an extra Cr atom in amorphous InGaZnO4, charge +3, mean over cells' lowest sites
functional: DFT-r2SCAN
remark: this method missed its lab check; a learned potential made the glass
first-neighbour distance of the Cr atom: 1.90 Å